DFT results

r²SCAN run on monoclinic CoAlCl6 (C2/c) finished: calculated band gap = 1.83 eV